First-principles data

Within r²SCAN, the (112) surface of TbNi2Sb2 in P4/nmm (no spin) is found to have a surface energy of 0.8 J/m². orthorhombic GaHgSbTe in Pmm2 was studied in r2SCAN+rVV10, where its formation energy equals -0.1 eV per atom. Within r2SCAN+rVV10, orthorhombic GaO₄Sb in Cmmm is found to have a magnetic moment of 0.0 μB per atom. an orthorhombic CrNb₃₆Si₂₃(110) slab in Pmm2 was studied in r²SCAN, where its surface energy equals 2.2 J/m². trigonal Ba₈Nb₄O₂₄Ti₃ in P3m1 was studied in r2SCAN+rVV10, where its density equals 6.11 g/cm³, its energy above competing phases equals 23 meV/atom and its cohesive energy equals 6.62 eV/atom. Within r²SCAN, tetragonal InLa₂O₂ in I4/mmm is found to have a volume of 24 Å³ per atom. monoclinic In₂O₇Ti₂ in C2/m was studied in HSE, where its calculated least direct gap equals 4.88 eV, its calculated band gap with spin-orbit coupling equals 4.88 eV, its density equals 4.84 g/cm³ and its energy above competing phases equals 16 meV/atom. a tetragonal Cu₄Mg₈Y(321) slab in I4/mmm was studied in r²SCAN, where its surface energy equals 1.0 J/m². Within r2SCAN+rVV10, a monoclinic Br₄NaSb(11-1) slab in P2/c is found to have an ionization energy of 6.5 eV. Within r²SCAN, NaCl-type MnN is found to have a mean linear thermal expansion at 300 K in the full quasi-harmonic approximation by r2SCAN of 10.2 10⁻⁶/K and a share of the positive part of the expansion at 300 K that modes with a negative Grüneisen parameter cancel, by r2SCAN of 0.00 %. a hexagonal Ga₃Ti₂Zr₃(11-22) slab in P6₃/mcm was studied in r²SCAN, where its work function equals 3.8 eV. The (01-12) surface of Zn2Ni3SbO8 in R-3m was studied in RPBE, where its adsorption energy of H by RPBE equals -1.039 eV, its adsorption energy of CO by RPBE equals -0.31 eV and its adsorption energy of H less that of CO by RPBE equals -0.73 eV.